{"formula": "RuNiSi2", "sg": "P21, no. 4", "case": "(001) surface plane, film thickness 13.7 Å", "xc": "GGA-PBEsol", "mean nearest-neighbour distance [Å]": 2.358, "film thickness (nucleus to nucleus) [Å]": 12.11, "shortest interatomic distance [Å]": 2.327}
{"formula": "LaAuGe", "sg": "P63mc, no. 186", "case": "(11-20) surface plane, film thickness 9.0 Å", "xc": "GGA-PBEsol", "remark": "doubtful", "mean density of states in a window of roughly ±0.2 eV centred on EF [states/eV per atom]": 0.301}
{"formula": "In5GaP6", "sg": "P3m1, no. 156", "xc": "GFN1-xTB (tight binding)", "bulk modulus B [GPa]": 69}
{"formula": "VMoN2", "sg": "P-3m1", "case": "(10-10) surface, 4.9 Å film", "xc": "r2SCAN meta-GGA", "work function φ [eV]": 4.56}
{"formula": "PtPdSi2", "sg": "Pmc21, no. 26", "case": "(010) surface plane, film thickness 12.0 Å", "xc": "r2SCAN meta-GGA", "work function φ [eV]": 4.81}
{"formula": "ordered Hf0.75Ti0.25O2", "sg": "Immm, no. 71", "xc": "DFT-LDA", "calculated min. direct gap [eV]": 2.651}
{"formula": "WZ aluminum arsenide", "xc": "GGA-PBE", "calculated largest Eg near the Fermi energy [eV]": 1.677, "calculated gap between the highest occupied and lowest unoccupied levels [eV]": 1.677, "experimental value": "AlAs (phase not stated): band gap 2.2 eV (at 0 or 4 K)"}
{"formula": "chalcopyrite MgSnAs2", "sg": "I-42d, no. 122", "xc": "PBE+D3", "remark": "doubtful: it includes the strain energy of another functional's geometry", "formation energy from the elements [eV per atom]": -0.34}